DFT results

With Boltzmann equation in PET-MAD, on a structure that the potential relaxed and DFT didn't, we obtain for LaMgAsO (space group P4/nmm) (temperature: 300) an average κ_L at 300 K (MLIP, BTE) of 9.36 W m-1 K-1, a lattice thermal conductivity along the most conductive direction at 300 K from the Boltzmann transport equation with a machine-learned potential of 12.32 W m-1 K-1, a Boltzmann-transport lattice thermal conductivity κ_l along the poorest-conducting direction at 300 K from a machine-learned force field of 3.45 W m-1 K-1, a max/min LTC anisotropy at 300 K (MLIP-BTE) of 3.57, a direction-averaged LTC in the isotopically pure limit at 300 K (MLP-based phonon BTE) of 9.62 W m-1 K-1 and an average phonon linewidth-to-frequency ratio at 300 K from the Boltzmann transport equation with a machine-learned interatomic potential of 1.39 %.
With r2SCAN meta-GGA, we obtain for ZnSn2TeO8 (space group C2/m) a calculated density of 6.61 g/cm^3 and a cohesive energy (E_coh) of 4.30 eV/atom.
With r2SCAN meta-GGA, we obtain for the (2 0 1) Ti4C2N surface (space group Cmmm) a specific surface energy of 1.78 J m-2.
Calculations on KBiTe2 (space group R-3m) (temperature: 600, bands: hse06, carriers: holes, doping: 19) with AMSET without the carriers' screening of phonons (r²SCAN's bands fitted to HSE06's, with spin-orbit coupling) yield a μ_p at 600 K from AMSET of 3 cm² V⁻¹ s⁻¹, a second-best-axis μ_p at 600 K computed with AMSET of 4 cm² V⁻¹ s⁻¹, a ratio of POP to total scattering rate for holes in the pristine crystal at T = 600 K of 95 %, a hole POP scattering rate at 600 K (undoped crystal) of 449.0 per ps, a hole mobility at p = 10¹⁹ cm⁻³ and 600 K (AMSET) of 2 cm² V⁻¹ s⁻¹ and a hole conductivity σ_p from AMSET (10¹⁹ holes/cm³, 600 K) of 4 S/cm.